DFT results

Within HLE16, SrGaAlS$_4$ [P4/nbm, no. 125] is found to have a conduction-band effective mass of 0.45 mₑ.

CdZn$_3$S$_2$Se$_2$ [Amm2, no. 38] was studied in MGGAC, where its conduction-band effective mass equals 0.19 mₑ.

Within DFT-r2SCAN, BiSbGeO$_5$ [Cm, no. 8] is found to have a conduction-band effective mass of 0.53 mₑ.

ordered In<sub>0.2</sub>Ga<sub>0.2</sub>Al<sub>0.6</sub>N [R3m] was studied in DFT-PBEsol, where its conduction-band effective mass equals 0.23 mₑ.

Within DFT-PBEsol, ZrSi$_5$C$_6$ [R3, no. 146] is found to have a conduction-band effective mass of 0.46 mₑ.

LuScV$_2$O$_8$ [I$\bar{4}$m2, no. 119] was studied in TASK, where its conduction-band effective mass equals 1.20 mₑ.

Within LAK, MgLaNS [P4/mmm, no. 123] is found to have a conduction-band effective mass of 0.32 mₑ.

Within DFT (LDA), GaBr$_2$I [C2/m, no. 12] is found to have a conduction-band effective mass of 0.39 mₑ.

Within rMS-RPBEl, Cs3RbN6I2 [P4] is found to have a conduction-band effective mass of 0.77 mₑ.

Ga$_2$Te$_2$Se [I4$_1$md, no. 109] was studied in vdW-DF3-opt2, where its conduction-band effective mass equals 0.37 mₑ.

LaPbSbO$_6$ [P312, no. 149] was studied in mTASK, where its conduction-band effective mass equals 0.70 mₑ.

Within DFT-r2SCAN, Mg$_2$CdZnS$_4$ [R3m, no. 160] is found to have a conduction-band effective mass of 0.22 mₑ.